DFT results

compound & symmetry & theory & result \\
\hline
La6Ge2SiSe3 & C2/m & r2SCAN+rVV10 & average partial charge on lanthanum by Bader partitioning 1.60 e; average partial charge on germanium by Bader partitioning -1.82 e; average partial charge on silicon by Bader partitioning -1.84 e; average partial charge on selenium by Bader partitioning -1.37 e \\
RbMnUSe3 & Cmcm & r2SCAN+rVV10 & unsigned on-site spin magnetic moment (Mn, w/ SOC) 4.03 μB; unsigned on-site spin magnetic moment (U, w/ SOC) 2.27 μB; total spin magnetic moment with spin-orbit coupling 2.10 μB per formula unit \\